SiC3 (space group P-4m2) | PBE | shear modulus (Hill average) 260.1 GPa | Young's modulus (Hill average) 593.5 GPa | elastic constant C11 630.0 GPa | elastic constant C12 21.68 GPa | elastic constant C13 132.2 GPa
Sn2CSiO8 (space group C2), biaxial ε_∥ = +1%, (100) plane | mBJ (remark: doubtful) | hole mass (harmonic mean over directions) 8.751 m_e
YGaN2 (space group P3m1) | PBE | elastic constant C33 169.6 GPa | elastic constant C44 32.75 GPa | Poisson's ratio (Hill average) 0.355 | longitudinal speed of sound in a polycrystal 5.784 km/s | transverse speed of sound in a polycrystal 2.744 km/s | elastic Debye temperature 370.6 K
RuCo2NiSi8 (space group C2/m) | PBE | volume 13 Å³ per atom
Zn2SnMgO4 (space group P-42m), uniaxial ε_[001] = +1.6%, ε_⊥ = 0 | PBE | mean distance to the nearest neighbour 2.070 Å | shortest distance from Mg to its first shell of neighbours 2.037 Å | longest distance from Mg to its first shell of neighbours 2.037 Å
LaTa3O9 (space group C2/m), -1% uniaxial strain along [010] | r2SCAN (remark: doubtful) | electron effective mass 0.49 electron masses
LiInO (space group P4/mmm) | PBE | formation energy -1.1 eV per atom
CoMgK2F6 (space group P4/mmm) | PBE+U | volume 14 Å³ per atom